According to r²SCAN, a (010)-oriented PtAl<sub>3</sub> surface [No. 62] (film thickness 11.5 Å) has a density of states within about 0.2 eV of the Fermi level of 0.263 states/eV per atom. According to HSE, Cd<sub>In</sub> (site 3 of 3) in In<sub>3</sub>AlP<sub>2</sub>Sb<sub>2</sub> [No. 6] (1 out of 12) has a calculated widest gap near the Fermi level of 0.276 eV and a calculated gap between filled and empty levels of 0.000 eV. At the r²SCAN level, Ta<sub>3</sub>Au [No. 123] shows a density of states within about 0.4 eV of the Fermi level of 0.850 states/eV per atom. At the r²SCAN level, a (110)-oriented ordered W<sub>0.5</sub>Mo<sub>0.5</sub>Al surface [No. 99] (film thickness 11.4 Å) shows a work function of 4.60 eV. According to optB88-vdW, Va<sub>Ca</sub><sup>0</sup> in calcium indium oxide [No. 63] (supercell size: 28 atoms) has a net spin moment of the cell of 2 μB and a largest spin moment on one atom of 0.563 μB. According to r²SCAN, a (11-20)-oriented CaPdZnGa surface [No. 160] (film thickness 4.3 Å) (remark: doubtful) has a density of states within about 0.2 eV of the Fermi level of 0.656 states/eV per atom. According to HSE, a neutral Mg vacancy (next to 2 Mg and 6 Zn) in Mg4Zn3 [R-3] (28-atom cell, Zn-rich) (remark: doubtful: it includes the strain energy of another functional's geometry) has a formation energy of -0.05 eV. According to r²SCAN, a (010)-oriented ordered LiBr<sub>0.5</sub>I<sub>0.5</sub> surface [No. 8] (film thickness 4.3 Å) has a surface energy of 0.16 J/m². At the PBEsol+D3(BJ) level, Li<sub>6</sub>AsPS<sub>2</sub>Se<sub>6</sub> [No. 8] (remark: doubtful: it includes the strain energy of another functional's geometry) shows an energy of mixing from Li3PSSe3 and Li3AsSSe3 in the Cm structure of 0.429 meV/atom. At the PET-MAD-S 1.6 (machine-learned potential) level, a (110)-oriented Sr<sub>2</sub>MgSn surface [No. 225] (film thickness 14.2 Å) shows a surface energy of 0.55 J/m². At the PET-OMat-S (machine-learned potential) level, Y<sub>3</sub>RhNi [No. 11] shows a shear modulus (Hill average) of 18.92 GPa, a Young's modulus (Hill average) of 52.03 GPa, a Poisson's ratio (Hill average) of 0.375, a longitudinal speed of sound in a polycrystal of 3.916 km/s, a transverse speed of sound in a polycrystal of 1.752 km/s and an elastic Debye temperature of 206.7 K. According to GGA-PBEsol, Hf<sub>Dy</sub> in RbDyO<sub>2</sub> [No. 166] (1 out of 7) has a lattice constant a of 3.445 Å, a lattice constant c of 19.32 Å, a mean distance from the doped site to its 6 nearest neighbours of 2.134 Å and a change in volume per atom of -0.946 %. At the GGA-PBEsol level, C54 titanium disilicide [No. 70] shows a density of states within about 0.4 eV of the Fermi level of 0.359 states/eV per atom. At the optB88-vdW level, a (11-20)-oriented IrZnIn<sub>2</sub> surface [No. 194] (film thickness 11.1 Å) (remark: doubtful: it includes the strain energy of another functional's geometry) shows a surface energy of 1.07 J/m². At the GGA-PBEsol level, a (10-10)-oriented CsKNa<sub>2</sub>Te<sub>2</sub> surface [No. 164] (film thickness 13.9 Å) shows a surface energy of 0.49 J/m². At the r²SCAN level, Va<sub>Ta</sub><sup>0</sup> in TaMnRuGa [No. 216] (32-atom supercell, referenced to the pure elements) (remark: doubtful) shows a formation energy of -0.48 eV.